Compound; Space group; Method; Result
RbK3Se2; P42/mcm; HSE06; theoretical electronic band gap 2.8 eV
cesium cobalt iron oxide (CsCoFeO₄); #149; r2SCAN; "largest site-resolved magnetic moment 3.25 μ_B; magnetization 0.00 T; energy by which FM order is favored over the best competing order -687 meV per magnetic atom"